First-principles data

1. Ba4HfRu3O12 [No. 166]: r²SCAN mean atomic volume 14 Å³ per atom
2. HfTiF6 [Fm-3m], La substituting for Hf, 1 in 4: r²SCAN (remark: doubtful: the run may have ended in a false, metastable or unconverged electronic or spin state) D(E) averaged from about 0.4 eV below to about 0.4 eV above EF 0.251 states/eV per atom
3. BaSrCrNbO6 [No. 216]: HSE06 (remark: not the ground state) theoretical band-gap energy 3.4 eV
4. AuNiBi2 (10-10) surface [No. 164], 11.3 Å thick: SevenNet-l3i5 (machine-learned potential) surface energy 0.4 J m⁻²